compound; system; method; shortest bond from adsorbate Ti to surface Co [Å]; shortest bond from adsorbate O to surface Si [Å]; largest Ti-O bond length change upon adsorption [Å]; largest C-O bond length change upon adsorption [Å]
Ti(OMe)4 adsorbed on bare CoSi2(111), ending in a Si-Co-Si trilayer; coverage 0.91 per nm², intact; r2SCAN+rVV10; 2.48; 1.78; 0.160; 0.038